First-principles data

Crystal; System; Method; Remark; C_Q(¹⁷O) [MHz]
amorphous InGaZnO4 of low density (4.75 g/cm³); "O atom (bonded to 3 In and 1 Zn; 3.91 Å from the defect) at interstitial H (charge -1; as H on metal; nearest metals Ga at 1.6 Å, In at 2.6 Å, Zn at 2.7 Å, In at 3.4 Å and Ga at 3.6 Å)"; LAK on r²SCAN geometries; "such values missed their lab check; a learned potential made the glass; usually not the lowest form at this charge"; 1.45
a-InGaZnO (In:Ga:Zn = 1:1:2); O atom (bonded to 1 In and 2 Ga at 1.84 to 2.15 Å), pristine, quenched model 6; r²SCAN with semicore states; "such values missed their lab check; a learned potential made the glass"; -4.09
a-InGaZnO (In:Ga:Zn = 1:2:1); "O atom (bonded to 2 In and 1 Ga; 2.72 Å from the defect) at an O vacancy (charge +2; the missing O was bonded to 1 In and 2 Ga; nearest metals Ga at 2.1 Å, In at 2.4 Å, Ga at 2.5 Å, Ga at 3.2 Å and Ga at 3.4 Å)"; HSE06 on r²SCAN geometries; "such values missed their lab check; a learned potential made the glass"; 6.11
a-InGaZnO (In:Ga:Zn = 2:1:2); "O atom (bonded to 3 In and 1 Zn; 3.95 Å from the defect) at interstitial H (charge -1; as a hydroxyl; nearest metals Zn at 2.3 Å, In at 2.5 Å, Zn at 2.5 Å, In at 2.6 Å and Ga at 2.7 Å)"; HSE06 on r²SCAN geometries; "such values missed their lab check; a learned potential made the glass; it may ionize in a larger cell; metals trap two of the electrons, and in HSE06 such forms are almost never as stable as charge +1; includes a lasting rearrangement of the glass"; -1.91